Calculated properties

- ZrCoZn (Imma), (010) facet, slab: large: RPBE DFT (RPBE) adsorption energy for H* -0.89 eV
- BiPd2Te2 (P6_3/mmc), (0001) facet: RPBE DFT (RPBE) adsorption energy for H* 0.65 eV
- Sr2CuN2 (I4/mmm), (110) surface: RPBE DFT (RPBE) adsorption energy for H* -1.32 eV
- VMn3P4 (Pm), (10-1) facet, slab: large: RPBE DFT (RPBE) adsorption energy for H* -0.49 eV, DFT (RPBE) adsorption energy for Cl* -1.45 eV, ΔE_H* − ΔE_Cl* (RPBE) 0.96 eV
- Mn3WS6 (R3), (11-23) surface: RPBE DFT (RPBE) adsorption energy for H* -0.37 eV
- Zr5O2N5 (C2/m), (101) facet: RPBE DFT (RPBE) adsorption energy for H* -0.553 eV
- ZrCuGe (Pnma), (210) surface: RPBE DFT (RPBE) adsorption energy for H* -0.43 eV, DFT (RPBE) adsorption energy for S* -2.08 eV, ΔE_H* − ΔE_S* (RPBE) 1.66 eV
- Ba2MnO4 (Pnma), (001) facet, slab: large: RPBE (remark: relaxed again into space group P2_1/c, with a volume 10% larger than its try's) DFT (RPBE) adsorption energy for H* -0.12 eV